Simulation summary

| Formula | System | Theory | Remark | Result |
|---|---|---|---|---|
| a-InZnO (In:Zn = 1:3) | Zn atom (bonded to 3 O; to 4 O without the defect; 1.89 Å from the defect) at an O vacancy with one H 3.4 Å away (charge -1; as H on metal; the missing O was bonded to 4 Zn; the metals nearest to the vacant site are In at 1.8 Å, Zn at 1.9 Å, Zn at 1.9 Å, Zn at 2.7 Å and Zn at 3.1 Å) | LAK on r2SCAN geometries | such values missed their lab check; a learned potential made the glass; it may ionize in a larger cell; metals trap two of the electrons, and in HSE06 such forms are almost never as stable as charge +1 | ⁶⁷Zn NQCC (C_Q) 27.2 MHz |
| amorphous In-Ga-Zn-O (In:Ga:Zn = 1:1:4) | Zn atom (bonded to 4 O; 3.37 Å from the defect) at interstitial H (charge -1; as a hydroxyl; nearest metals Zn at 2.5 Å, Zn at 2.5 Å, Zn at 2.5 Å, Zn at 2.8 Å and Ga at 3.2 Å) | r2SCAN | such values missed their lab check; a learned potential made the glass; it may ionize in a larger cell; metals trap two of the electrons, and in HSE06 such forms are almost never as stable as charge +1; the sign means little, as η is near 1 | ⁶⁷Zn NQCC (C_Q) -21.4 MHz; ηQ 0.97 |